DFT results

- the aqueous cleavage of the Ti-O bond of TiF3-OSi(OH)3 (a cluster model of a silicate of Ti) by HF with H3O⁺, 3 further explicit waters, etchant at 1 mol/L, its parts already together, a path on which the metal first binds the new group: LC-ωPBE-D3(BJ)/SMD//B3LYP-D4 (remark: this method missed its lab check; the metal has fewer neighbors than in many solids, so may react far more easily than its film; the metal may hold too few waters; ωB97M-V's barriers on metals are below measured ones; forms with a further bridge, which can be much lower, were left out) effective activation Gibbs energy at 25 °C (maximum rise above the lowest preceding minimum, reactants included) 32.6 kJ/mol, log10 of the pseudo-first-order Eyring rate constant per bond in s⁻¹ at 25 °C and 1 mol/L preassociated etchant 7.1
- O interstitial in amorphous In-Zn-O (In:Zn = 1:1), at a site where it rests at charge 0 as a peroxide ion, with O bonded to Zn at 1.96 Å, Zn at 2.09 Å, and O bonded to Zn at 2.06 Å, In at 2.13 Å: hybrid DFT (HSE06) (remark: a learned potential made the glass; not checked against measurements, and a related check on crystals missed; the RPA puts such levels lower in energy; one site in one model) transition level ε(2−/0) measured down from the CBM 0.48 eV
- pristine (101̄0) surface of wurtzite ZnO, ordered monolayer of the amine C10H6F17N (R-NH2 → RNH2*, R = 1H,1H,2H,2H-perfluorodecyl), 2.98 molecules per nm², 1 per cell: rev-vdW-DF2 (remark: this kind of calculation missed its lab check; such changes were mostly too negative) work function change upon coating (vacuum level shift, no band bending) -0.80 eV
- amorphous InZnO_x (In/Zn = 2/1), O atom (neighbours Zn at 1.97 Å (which has 4 O), Zn at 1.98 Å (4 O), In at 2.06 Å (4 O), In at 2.35 Å (6 O)), defect-free, quenched sample 5: HSE06 ΔSCF on r2SCAN geometries (remark: not checked against measurements; a learned potential made the glass) ΔBE(O 1s) relative to the O mean in the defect-free film 0.27 eV
- decomposition of Si₃H₈* to SiH₃SiHSiH₃* + H* over silicon-terminated Mo₃Si(110) with preadsorbed iodine (5.9 atoms/nm²), 1.35 nm² cell: harmonic transition-state theory on rev-vdW-DF2 (remark: this method missed its lab check on clean surfaces' barriers; it may split as it lands; the layer rearranges into a higher form than its reference, and a lower one may exist) base-10 logarithm of the forward reaction rate constant in s⁻¹ at 200 °C -0.5, base-10 logarithm of the forward reaction rate constant in s⁻¹ at 300 °C 1.3, base-10 logarithm of the forward reaction rate constant in s⁻¹ at 400 °C 2.6
- rutile germanium dioxide, nearest-neighbor N_O–F_O pair, charge 0, C2v symmetry, local vibrational mode: the 2nd highest of 2: HSE06 at r2SCAN's lattice (remark: its lab check passed, but had no case like this; may lie within the host's longitudinal optical band) harmonic wavenumber 906 1/cm
- CuAu-type InGaAs₂, Au_Ga, net spin 0 μB at charge 0 and 1 μB at charge -1: HISS (remark: the spin is unsure; such values missed their lab check) vertical emission energy for radiative electron capture at charge state 0 0.50 eV, Franck-Condon photoionization energy for electron release from charge -1 0.69 eV, vertical photoluminescence energy for hole capture at charge -1 0.26 eV, vertical optical transition energy for hole ionization at q = 0 0.45 eV
- surface reaction AlH(CH₃)₂(ads) → AlH(CH₃)(ads) + CH₃(ads) on Al/Sc-terminated Al₃Sc(111) with preadsorbed Sc at a coverage of 10.3 nm⁻², 1.16 nm² cell: harmonic transition-state theory on RPBE//rev-vdW-DF2 (remark: the program warned about an electronic state; further bonds break past the saddle) reactive sticking coefficient at 300 °C (log10) 0.0
- water attack on the Si-O bond of Si(C₂H₅)(OH)₂-OSiH₃ that cleaves it with H₃PO₄ assistance, in aqueous solution (cluster model of a low-k dielectric or silane monolayer), 3 further explicit waters, etchant at 1 mol/L, associative path: ωB97M-V/SMD//B3LYP-D4 (remark: this method missed its lab check) Eel(product complex) − Eel(separated reactants) -26.2 kJ/mol
- Ru(0001) surface with a (2×2) overlayer of O in hcp hollows at 0.25 ML coverage, gain peak (mostly the symmetric C-H stretch of CH3 bonded to In) in the infrared difference spectrum (after less before, reacting groups only, field normal to the surface, 20 cm-1 line width) of the step InMe3 → InMe2* + Me*, 1.0 nm² cell: r2SCAN+rVV10 (remark: not checked against measurements; the product may have lower forms) ΔIIR gained per cell (equal-height single line) 1.3 km/mol
- gas-phase silylation Rh(hfac)(CO)2 + SiHCl3 → Rh(SiCl3)(CO)2 + Hhfac, Hhfac: hexafluoroacetylacetone (enol), hfac: hexafluoroacetylacetonate: ωB97M-V//ωB97X-D3(BJ) (remark: not checked against measurements) enthalpy of the singlet transition state for step 2 of 2 relative to the separated reactants at 298 K 85.5 kJ/mol
- InP (indium phosphide), Laᵢ, in the lowest form on its migration path: hybrid DFT (HSE06) (remark: a rival form or path lies close; the same calculation in r2SCAN missed its lab check) charge-state +3 relaxation volume, Fermi level pinned to the valence band edge 48.5 Å3, ΔV_rel (q = +3, EF = EC) 91.1 Å3